- SiMe3(NEt2) adsorbed on hydroxylated α-Al2O3(0001), with 15.3 bridging OH per nm², coverage 0.73 per nm², intact: ωB97M-V//r²SCAN+rVV10 (remark: not checked against measurements) ΔE_ads (negative means binding) -0.88 eV
- SiH₃F adsorbed on the Co/Si-terminated CoSi(100) surface: r²SCAN+rVV10//rev-vdW-DF2 (remark: the same calculation in rev-vdW-DF2 missed its lab check; some starts fell apart, so it may be short-lived; the slab's lower magnetic state isn't used) binding energy to the surface (negative if bound) -1.37 eV, formation energy (gas-phase references: HF, SiH₄, H₂) -2.53 eV
- SiH3(NMe2) adsorbed on β-Si3N4(0001) with 6.0 NH2 and 6.0 NH per nm², coverage 0.67 per nm², intact: RPA@PBEsol//r²SCAN+rVV10 (remark: not checked against measurements) ΔE_ads (negative means binding) -0.28 eV
- ZnEt2 adsorbed on Ru(0001), with a quarter layer of O in hcp hollows (2×2), coverage 0.57 per nm², intact: r²SCAN+rVV10 (remark: not checked against measurements; at best metastable, as a reacted form is lower in r2SCAN+rVV10) ΔE_ads (negative means binding) -1.52 eV
- MoCp(CO)2(NO) adsorbed on Mo(110) precovered with 11.4 H per nm², 1.75 nm² cell: r²SCAN+rVV10//rev-vdW-DF2 (remark: the same calculation in rev-vdW-DF2 missed its lab check on clean surfaces; an adsorbed state may be short-lived) binding energy to the surface (negative if bound) -6.00 eV
- WCl₆ adsorbed on OH-terminated amorphous SiO₂ (4.1 OH nm⁻²), coverage 0.69 per nm², intact: ωB97M-V//r²SCAN+rVV10 (remark: the same calculation in r2SCAN+rVV10 missed its lab check; one small patch, and a learned potential made the glass; the surface is metastable, as it has a lower form) ΔE_ads (negative means binding) -0.85 eV
- N₂ surface species on NiSi(010) with Ni and Si in the outermost layer (axis lengths b < a < c): r²SCAN+rVV10//rev-vdW-DF2 (remark: the same calculation in rev-vdW-DF2 missed its lab check) binding energy to the surface (negative if bound) -0.40 eV, formation energy with NH₃(g) and H₂(g) as reference states 1.58 eV
- XeF2 adsorbed on bare monoclinic ZrO2(-111), coverage 0.75 per nm², intact: ωB97M-V//r²SCAN+rVV10 (remark: not checked against measurements; at best metastable, as a reacted form is lower in r2SCAN+rVV10) ΔE_ads (negative means binding) -0.96 eV
- Al(C₂H₅)₃ adsorbed on the Al/Ni-terminated NiAl(110) surface: rev-vdW-DF2 (remark: this method missed its lab check) binding energy to the surface (negative if bound) -1.20 eV, formation energy E_f with respect to solid aluminum and gaseous CH₄ and H₂ 3.21 eV
- CH₄/fluorinated m-HfO₂(-111) (18.3 F nm⁻²), coverage 0.76 per nm², intact: HSE06-D3//r²SCAN+rVV10 (remark: not checked against measurements; the surface is metastable, as it has a lower form) ΔE_ads (negative means binding) -0.20 eV
- GaMe3 adsorbed on Si(100)-(2×1), with one NH2 and one H on each dimer, and every NH2 on the same side of the row, coverage 0.85 per nm², intact: r²SCAN+rVV10 (remark: not checked against measurements) ΔE_ads (negative means binding) -1.00 eV
- CoCp(CO)2 adsorbed on bare Ge(100), with buckled dimers (p(2×2)), coverage 0.78 per nm², intact: ωB97M-V//r²SCAN+rVV10 (remark: the same calculation in r2SCAN+rVV10 missed its lab check) ΔE_ads (negative means binding) -1.30 eV